First-principles data

Compound & Symmetry & System & Functional & ρph(77 K) from Ziman's formula (r2SCAN, with any SOC correction) [uOhm cm] \\
\hline
epsilon-Hf3N2 & - & - & the Boltzmann equation for a metal (r2SCAN, scaled by Ziman's formula, with PBEsol's spin-orbit correction) & 3.88 \\
Al1 Hg1 Sr1 & Pnma & spin-orbit: if heavy & the Boltzmann equation for a metal (r2SCAN, scaled by Ziman's formula, with PBEsol's spin-orbit correction) & 12.64 \\
Ge4 Hf3 Ni4 & Immm & - & the Boltzmann equation for a metal (r2SCAN, scaled by Ziman's formula, with PBEsol's spin-orbit correction) & 7.04 \\
TiTa4W3 & Pmmm & - & the Boltzmann equation for a metal (r2SCAN, scaled by Ziman's formula, with PBEsol's spin-orbit correction) & 2.95 \\
BaHg2Sn2 & P4/nmm & spin-orbit: if heavy & the Boltzmann equation for a metal (r2SCAN, scaled by Ziman's formula, with PBEsol's spin-orbit correction) & 14.73 \\
C1 Sc1 Ta1 & R-3m & spin-orbit: if heavy & the Boltzmann equation for a metal (r2SCAN, scaled by Ziman's formula, with PBEsol's spin-orbit correction) & 3.12 \\
Cu2 Te2 Tl1 & I4/mmm & - & the Boltzmann equation for a metal (r2SCAN, scaled by Ziman's formula, with PBEsol's spin-orbit correction) & 10.03 \\
Ir5 La8 Ni1 & I-4 & - & the Boltzmann equation for a metal (r2SCAN, scaled by Ziman's formula, with PBEsol's spin-orbit correction) & 23.07 \\
In3 Ir2 Ti3 & P-62m & - & the Boltzmann equation for a metal (r2SCAN, scaled by Ziman's formula, with PBEsol's spin-orbit correction) & 8.06 \\
La2 Te1 & I4/mmm & - & the Boltzmann equation for a metal (r2SCAN, scaled by Ziman's formula, with PBEsol's spin-orbit correction) & 14.86 \\
Cu1 Nb1 Te2 & P21/m & - & the Boltzmann equation for a metal (r2SCAN, scaled by Ziman's formula, with PBEsol's spin-orbit correction) & 24.49 \\
Ge1 La5 Te4 & I4/m & - & the Boltzmann equation for a metal (r2SCAN, scaled by Ziman's formula, with PBEsol's spin-orbit correction) & 5.83 \\
La3 Te4 & I-43d & - & the Boltzmann equation for a metal (r2SCAN, scaled by Ziman's formula, with PBEsol's spin-orbit correction) & 60.11 \\
Hf1 Ir2 Zr1 & Cmcm & - & the Boltzmann equation for a metal (r2SCAN, scaled by Ziman's formula, with PBEsol's spin-orbit correction) & 2.61 \\
Hf4 N4 Nb1 & I4/m & - & the Boltzmann equation for a metal (r2SCAN, scaled by Ziman's formula, with PBEsol's spin-orbit correction) & 4.70 \\
Be4 Na1 Pt5 & P4/mmm & - & the Boltzmann equation for a metal (r2SCAN, scaled by Ziman's formula, with PBEsol's spin-orbit correction) & 1.17 \\
Be2 Pt1 Ta2 & P4/mbm & - & the Boltzmann equation for a metal (r2SCAN, scaled by Ziman's formula, with PBEsol's spin-orbit correction) & 7.74 \\
S3 Sc4 Tl1 & P63/mmc & - & the Boltzmann equation for a metal (r2SCAN, scaled by Ziman's formula, with PBEsol's spin-orbit correction) & 10.14 \\
Hf3 Si2 & P4/mbm & - & the Boltzmann equation for a metal (r2SCAN, scaled by Ziman's formula, with PBEsol's spin-orbit correction) & 5.94 \\
N1 Ta2 Zr1 & P4/nmm & - & the Boltzmann equation for a metal (r2SCAN, scaled by Ziman's formula, with PBEsol's spin-orbit correction) & 6.03 \\
Ge1 Hf1 Se1 & P4/nmm & - & the Boltzmann equation for a metal (r2SCAN, scaled by Ziman's formula, with PBEsol's spin-orbit correction) & 3.68 \\
Hf3 N4 Sc2 & P-3m1 & - & the Boltzmann equation for a metal (r2SCAN, scaled by Ziman's formula, with PBEsol's spin-orbit correction) & 6.52 \\
D024 HfPd3 & P63/mmc & - & the Boltzmann equation for a metal (r2SCAN, scaled by Ziman's formula, with PBEsol's spin-orbit correction) & 2.23 \\
Hf2 N2 Zr1 & R-3m & - & the Boltzmann equation for a metal (r2SCAN, scaled by Ziman's formula, with PBEsol's spin-orbit correction) & 4.00 \\